Computed values

r2SCAN+rVV10 predicts that a Ta interstitial defect in h-BN [#194] has a Bader charge on Ta for defect charge state q = +2 of 1.55 e, a Bader charge on Ta for defect charge state q = +1 of 1.28 e, a Bader charge on Ta for defect charge state q = 0 of 1.09 e and a Bader charge on Ta for defect charge state q = -1 of 0.73 e.
scalar-relativistic PBE0 predicts that an isolated pair of neutral Ne atoms (lowest electronic state found, relative to the separate atoms) (remark: the same calculation in r2SCAN missed its lab check on noble gases' repulsion below 80 eV) has an interaction energy ΔE_int at 1.4 Å of 5.967 eV, an interaction energy ΔE_int at 1.5 Å of 3.758 eV, an interaction energy ΔE_int at 1.6 Å of 2.366 eV, an interaction energy ΔE_int at 1.8 Å of 0.933 eV, an interaction energy ΔE_int at 2 Å of 0.361 eV and an interaction energy ΔE_int at 2.2 Å of 0.135 eV.